{"compound": "α-alumina", "system": "Zn_{Al}–C_{O} center, charge 0, spin 1/2, about C1 symmetry, nucleus: Zn with 4 O at 1.93 to 2.11 Å, part of the defect, 2.46 Å from the atom with the most spin", "method": "r2SCAN on HSE06 geometries", "remark": "this charge is never the stable one", "eQV_zz/h (⁶⁷Zn) [MHz]": 19.7, "net unpaired spin inside the atomic Voronoi polyhedron [electrons]": 0.035}
{"compound": "wurtzite zinc oxide", "system": "Li_{Zn}–Ag_{Zn} center, charge 0, spin 1, about Cs symmetry, nucleus: Zn with 4 O at 1.92 to 2.01 Å, 3.34 Å from the atom with the most spin, mean of 2 alike", "method": "HSE06", "remark": "the sign means little, as η is near 1", "eQV_zz/h (⁶⁷Zn) [MHz]": -13.2, "ηQ": 0.97}
{"compound": "monoclinic IGZO (InGaZnO4)", "space_group": "P2/m", "system": "Mg_{Zn}–Li_{Zn} center, Ga and Zn ordered in rows, charge 0, spin 1/2, about C1 symmetry, nucleus: Zn with 4 O at 1.97 to 2.03 Å, 2.03 Å from the atom with the most spin", "method": "DD-PBE0 on HSE06 geometries", "eQV_zz/h (⁶⁷Zn) [MHz]": 13.4, "net unpaired spin inside the atomic Voronoi polyhedron [electrons]": -0.001}